rhombohedral Zr-Ti-Nb-Al compound Zr35Ti36NbAl36 (space group R-3m, #166)
functional: r2SCAN
ρ_calc: 4.98 g/cm3
energy relative to the most stable decomposition products: 37 meV atom⁻¹
cohesive energy (E_coh): 5.02 eV per atom
electronic density of states at the Fermi level N(EF): 0.90 per eV per atom

BaAg2Ga (space group R-3m)
functional: r2SCAN
ρ_calc: 6.61 g/cm3
cohesive energy (E_coh): 2.92 eV per atom
electronic density of states at the Fermi level N(EF): 0.51 per eV per atom

monoclinic CrCuP2Se6 (space group C2, #5)
functional: r2SCAN+rVV10
ρ_calc: 4.88 g/cm3
energy relative to the most stable decomposition products: -19 meV atom⁻¹
cohesive energy (E_coh): 3.45 eV per atom

melilite-type Be2GeO7Y2
functional: r2SCAN
ρ_calc: 4.83 g/cm3
energy relative to the most stable decomposition products: -20 meV atom⁻¹
cohesive energy (E_coh): 6.43 eV per atom

tetragonal Sc-Ru-Cu compound Sc4RuCu3 (space group P4/mmm, #123)
functional: r2SCAN
ρ_calc: 5.82 g/cm3
energy relative to the most stable decomposition products: 1 meV atom⁻¹
cohesive energy (E_coh): 4.64 eV per atom
electronic density of states at the Fermi level N(EF): 0.64 per eV per atom

Co47Ga16Sn (space group Fmm2)
functional: r2SCAN
ρ_calc: 8.93 g/cm3
energy relative to the most stable decomposition products: 22 meV atom⁻¹
cohesive energy (E_coh): 4.30 eV per atom
electronic density of states at the Fermi level N(EF): 0.66 per eV per atom

tetragonal bismuth nickel oxide (Bi2NiO6) (space group P42/mnm, #136)
functional: r2SCAN+U
ρ_calc: 8.38 g/cm3
energy relative to the most stable decomposition products: 13 meV atom⁻¹

monoclinic Ba3O20Si4TeZn6 (space group C2/m, #12)
functional: r2SCAN
ρ_calc: 5.03 g/cm3
energy relative to the most stable decomposition products: -12 meV atom⁻¹
cohesive energy (E_coh): 5.18 eV per atom
expt.: Ba3O20Si4TeZn6 (monoclinic): density 5.025 g/cm³ (X-ray)